Simulation summary

compound  space group  system  theory  substitution energy [eV]
Si5C  I-4m2  P substituting for Si (site 2 of 3), 1 in 45  PBEsol  -0.35